DFT results

| formula | space group | experiment | method | formation energy [eV atom⁻¹] |
|---|---|---|---|---|
| monoclinic CrS | - | formation enthalpy -155.65 kJ/mol (monoclinic, 298 K) | RPBE | -0.50 |
| Na2Mg(CO3)2 | R-3 | - | PBE+D3 | -1.94 |
| Ag2VI3O11 | Pbca | - | r2SCAN, corrected for spin-orbit coupling | -0.73 |
| Heusler Pd₂ZrAl | - | - | PET-OMATPES (a learned potential that was trained on r2SCAN), at its own relaxed structure and not DFT's | -0.84 |